Calculated properties

Calculations on vacancy-assisted In migration in dititanium nitride (P4_2/mnm) (replacing titanium, with a titanium-site vacancy as its partner) with r2SCAN meta-GGA yield a transition-state indium magnetic moment of 0 μB, a defect relaxation volume in the saddle-point configuration of 4.3 Å^3, a nearest indium-nitrogen distance at the transition state of 2.54 Å and a nearest indium-titanium distance at the transition state of 2.66 Å.